DFT results

At the HSE level, orthorhombic GdHfTaO6 [Pna21] shows a volume of 13 Å³ per atom.
At the r²SCAN level, tetragonal MnPt12Sn3 [P4/mmm] (remark: the magnetic order is undecided) shows a net moment of 0.3 μB per atom.
At the r²SCAN level, tetragonal Na2ZnTiS4 [I-4] shows a bulk modulus of 36 GPa.
At the r2SCAN+D4 level, monoclinic Nb2PtTe6 [C2/m] shows a density of 7.65 g/cm³, an energy above competing phases of 34 meV/atom and a states at Fermi level of 0.22 per eV per atom.
At the r²SCAN level, Hf3Pt3GaSn2 [Imm2] shows a volume of 21 Å³ per atom.
According to r²SCAN, the (001) facet of monoclinic LiCa6LaTi8O24 [Pm] has a surface energy of 1.2 J/m².
At the r2SCAN+D4 level, Nb2Sb3S4 [Pm] shows an energy of formation of -0.8 eV per atom.
At the r2SCAN+rVV10 level, monoclinic Ag2S3 [C2/c] shows a density of 5.36 g/cm³, an energy above competing phases of 109 meV/atom and a cohesive energy of 3.10 eV/atom.
At the r²SCAN level, tetragonal Cu4Te2SCl [I-42m] shows a theoretical band gap of 0.0 eV.
At the r2SCAN+rVV10 level, the (114) facet of tetragonal InCl [I-42m] shows a surface energy of 0.2 J/m².
At the r²SCAN level, Ti4CuO2 [P63/mmc] shows an energy of formation of -1.6 eV per atom.
At the r2SCAN+rVV10 level, triclinic CsTh2I5 [P-1] shows a bulk modulus of 17 GPa.
According to HSE, LiMn11Ge11O32(CO4) [P1] (remark: the magnetic order is undecided) has a largest atomic moment of 4.23 μB, a magnetisation of 0.07 T and a lead of parallel spins over the best other order of -20 meV per magnetic atom.
According to r²SCAN, the (100) facet of orthorhombic Nb5N8 [Cmm2] has a surface energy of 1.3 J/m².
According to a learned potential, on a structure that the potential relaxed and DFT didn't, Sc4TaC3SBr [R3m] has a volume by a learned potential, on a structure that it relaxed and DFT didn't of 14.53 Å³ per atom, a formation energy by a learned potential, on a structure that it relaxed and DFT didn't of -1.249 eV per atom and an energy above rivals by a learned potential, on a structure that it relaxed and DFT didn't of 28 meV per atom.
At the r²SCAN level, orthorhombic ScZr2N3 [Pnma] shows a shear modulus of 175 GPa and a Young's modulus of 425 GPa.